DFT results

CuAgCdSnS4 (I-4) by GAM → second-order elastic constant C13 37.66 GPa, second-order elastic constant C33 59.20 GPa, second-order elastic constant C44 26.80 GPa, ν (Hill average) 0.314, polycrystalline longitudinal elastic wave velocity vl 4.027 km s⁻¹, polycrystalline shear wave velocity 2.095 km s⁻¹
Bi1 Si1 Te3 (R-3) by rVV10 → second-order elastic constant C13 15.82 GPa, second-order elastic constant C33 29.79 GPa, second-order elastic constant C44 12.49 GPa, ν (Hill average) 0.279
I1 O4 Y3 (P4/mmm) by PBEsol → second-order elastic constant C13 22.07 GPa, second-order elastic constant C33 81.41 GPa, second-order elastic constant C44 6.47 GPa, ν (Hill average) 0.317
Al1 Pt1 Ta1 (I4mm) by PBEsol → second-order elastic constant C13 161.3 GPa, second-order elastic constant C33 301.5 GPa, second-order elastic constant C44 140.9 GPa, orientationally averaged unscreened plasma frequency 3.581 eV, intraband plasma frequency ωp (E ∥ ab) 3.621 eV, free-carrier plasma energy in the c direction 3.498 eV